{"formula": "SiH2I adsorbed on Co/Si-terminated CoSi(100) precovered with 3.2 Me-amd per nm²", "case": "1.56 nm² cell, Me-amd: N,N'-dimethylacetamidinate", "xc": "rev-vdW-DF2", "remark": "the layer has a lower arrangement that the search missed", "shortest adsorbate-to-substrate Si–Co bond distance [Å]": 2.24, "largest Si-H bond length inside the adsorbate [Å]": 1.51, "r(Si–I) within the adsorbate [Å]": 2.71}
{"formula": "rutile stannic oxide", "case": "complex formed by substitutional zinc on the tin site and substitutional fluorine on the oxygen site, charge 0, spin 1/2, about Cs symmetry, nucleus: F with 2 Sn at 2.11 to 2.12 Å, part of the defect, 3.33 Å from the atom with the most spin", "xc": "DFT-HSE06", "remark": "in a test radical the isotropic part was over 25% off the all-electron value", "¹⁹F isotropic hyperfine interaction A_iso [MHz]": -2.48, "¹⁹F dipolar hyperfine coupling T (A∥ = A_iso + 2T) [MHz]": 1.39}
{"formula": "(101) surface of α-cristobalite SiO₂ with 4.9 Q³ silanols/nm²", "case": "band of the scissor of CH2 bonded to C and N (mixed with the scissor of CH2 bonded to two C; 3 modes per cell) at the reacting site after the step O-H* + SiMe3(NC4H8) → O-SiMe2(NC4H8)* + CH4, 1.6 nm² cell", "xc": "r²SCAN+rVV10", "remark": "such values missed their lab check in r2SCAN+rVV10; the product may have lower forms", "lowest harmonic frequency in the band [1/cm]": 1489, "ω_harm (highest mode of the band) [1/cm]": 1508}
{"formula": "O vacancy near the interface of SiO₂ on Si₀.₅Ge₀.₅(001) strained to Si", "case": "0.9 Å into the Si0.5Ge0.5 from interface 1, total charge 0, reaction: Si-Si + HF → Si-F + H-Si", "xc": "r²SCAN + harmonic transition-state theory", "remark": "one path at one site in one model; only H's modes are counted, with one too many at the saddle; no tunnelling; not checked against measurements", "kH/kD for the reverse reaction at 125 °C": 1.0, "kH/kD for the reverse reaction at 400 °C": 1.0}
{"formula": "CoAl(110)/Pca2_1-Hf₀.₅Zr₀.₅O₂(001)/CoAl(110) heterostructure under short-circuit boundary conditions", "case": "8 cation planes thick, ordered alloy, CsCl-type CoAl strained to fit the film, abrupt single-domain model, polarization counted from cubic fluorite", "xc": "PBEsol with a finer k-mesh on r²SCAN+rVV10 geometries", "remark": "the same calculation in r2SCAN+rVV10 missed its lab check; the electrode is strained by up to 6.9%; sensitive to spin; includes any change in the interface's bonding", "electron barrier change ΔΦn upon polarization switching (away from the electrode minus toward it) [eV]": -1.10}
{"formula": "diamond(111), with one H on each top C atom, after replacing 4.6 H per nm² by F", "case": "0.88 nm² cell", "xc": "r²SCAN+rVV10", "remark": "from a provisional projection", "average ICOHP of the F-C bonds for added F coordinated to 1 C [eV]": -10.68, "mean ICOBI per F–C bond, added F with 1 C neighbors": 0.82}
{"formula": "lone Au atom adsorbed on Ta(110) with both in-plane lattice constants expanded by 3%", "xc": "DFT-PBEsol", "remark": "the same calculation in r2SCAN+rVV10 missed its lab check on metal adatoms", "adatom adsorption energy, E_ads = E(slab+atom) − E(slab) − E(atom) [eV]": -4.612}
{"formula": "monoclinic HfO2(010) between TiN(001) electrodes", "case": "O atom (bonded to 3 Hf at 2.10 to 2.45 Å and 1 La at 2.29 Å; bonded to the added La; 3.2 Å into the monoclinic HfO2(010) from the electrode's outer plane) at La on Ti's site (1.0 Å outside the electrode's outer plane) in a stack", "xc": "PBEsol ΔSCF on r²SCAN geometries", "remark": "atoms' shifts narrowly missed their lab check; one small model of the interface; the stack has a lower, rebuilt form; includes a wider rearrangement of the stack; the shift's zero is unsure by a few tenths of an eV", "O 1s XPS chemical shift relative to the average binding energy 3–5.5 Å from the metal electrode in defect-free monoclinic HfO₂(010) [eV]": -0.49, "initial-state term of ΔEB(O 1s) relative to the mean EB at 3–5.5 Å from the metal in defect-free monoclinic HfO₂(010) [eV]": -0.36, "O 1s ΔBE, final-state part (ref. mean line 3–5.5 Å from the metal in defect-free m-HfO₂(010)) [eV]": -0.13}